Computed values

Ir at the bcc Mo Σ9 (221)[11̄0] symmetric tilt GB, solute on the Mo site 2.2 Å away from the interface plane, boundary area of 0.89 nm² per solute atom by r²SCAN (remark: this method missed its lab check) -> segregation energy relative to a substitutional site in bulk Mo (negative = favorable segregation) -0.63 eV